Computed values

YAlIn2N4 (Cmmm) was studied in DFT (PBE), where its theoretical density equals 6.781 g/cm³, its mean nearest-neighbour distance equals 2.217 Å, its cell length a equals 6.536 Å, its unit-cell parameter b equals 9.117 Å, its c equals 3.300 Å and its Al–neighbour distance averaged over the 6 closest atoms equals 2.190 Å.
Within DFT (r2SCAN), In2GaAl3As6 (Cm) is found to have a theoretical density of 4.671 g/cm³, a mean nearest-neighbour distance of 2.479 Å, a cell length a of 13.63 Å, a unit-cell parameter b of 4.110 Å, a c of 11.64 Å and a conventional unit-cell parameter β of 115.2 degrees.